We ran TASK on an O vacancy with added NH near the interface of amorphous Al2O3 on β-Ga2O3(-201) (1.1 Å into the amorphous Al2O3 from interface 1) (remark: one site in one model; one charge is only metastable; the glass itself may hold the carrier; the passivant doesn't stay bonded at the defect; the same calculation in HSE06 missed its lab check) and found that its transition level above valence band of β-Ga2O3 (+1/0) is 0.54 eV. When an O vacancy with 2 N in place of 2 O beside it near the interface of amorphous SiO2 on β-Ga2O3(-201) (1.0 Å on the β-Ga$_{2}$O$_{3}$ side of interface 1) is calculated with HSE (remark: one site in one model; a metastable level; the defect moves or rebonds away from this site; includes a wider rearrangement of the stack; this method missed its lab check), the transition level above valence band of β-Ga2O3 (+2/+1) is 1.78 eV.